First-principles data

Formula & Case & Theory & Remark & Result \\
\hline
perovskite SrTiO3 with 1 Sr replaced by La and 1 Ti by Al in a supercell of 4 formula units & lowest-energy arrangement considered, +2% biaxial epitaxial strain, (111) film, SG P1 & r2SCAN+rVV10 & not checked against measurements; for one orientation of the dopants & oxygen character of the valence-band-edge states 0.97; fraction of Ti character at the bottom of the conduction band 0.93 \\
perovskite SrTiO3 with 3 Ba for Sr in 4 formula units & lowest arrangement found, (111) film clamped to the lattice of SrRuO3, space group Pm & r2SCAN+rVV10 & not checked against measurements; for one orientation of the dopants & oxygen character of the valence-band-edge states 0.99; fraction of Ti character at the bottom of the conduction band 0.91; fraction of O character at the bottom of the conduction band 0.07 \\
Zr-substituted anatase TiO2 (1 Zr on Ti sites per 8 formula units) & (001) epilayer with -2% biaxial strain, sp. gr. P1 & r2SCAN+rVV10 & not checked against measurements & oxygen character of the valence-band-edge states 0.97; fraction of Ti character at the bottom of the conduction band 0.97 \\
V/N co-substituted rutile TiO2 (2 Ti-site V and 2 O-site N per 8 f.u.) & relaxed to zero stress, lowest-energy configuration sampled, SG P1 & r2SCAN+rVV10 & not checked against measurements & oxygen character of the valence-band-edge states 0.68; nitrogen character of the valence-band-edge states 0.17; vanadium character of the valence-band-edge states 0.11; fraction of V character at the bottom of the conduction band 0.70; fraction of Ti character at the bottom of the conduction band 0.20; fraction of O character at the bottom of the conduction band 0.09 \\